Simulation summary

* rutile GeO2 (P42/mnm), Ru migration by the interstitial mechanism, path: the lowest for long-range travel along one line, charge +2: DFT (PBEsol) (remark: not checked against measurements) activation barrier for hopping 2.63 eV